## (111)-oriented polar orthorhombic Hf0.5Zr0.5O2 (space group Pca2_1) between short-circuited (0001)-oriented ruthenium electrodes, 6 cation planes thick, ordered alloy, hcp Ru strained to fit the film, abrupt single-domain model, polarization counted from cubic fluorite, with Mg in place of all the outermost cations and 1 O removed for each outermost cation at its top interface, polarized toward the top interface, planes counted from the interface that the polarization points away from
r²SCAN+rVV10 results
remark: not checked against measurements
out-of-plane polar cation–anion displacement in cation layer 1: 0.16 Å
out-of-plane polar cation–anion displacement in cation layer 2: 0.19 Å
out-of-plane polar cation–anion displacement in cation layer 3: 0.18 Å
out-of-plane polar cation–anion displacement in cation layer 4: 0.17 Å
out-of-plane polar cation–anion displacement in cation layer 5: 0.15 Å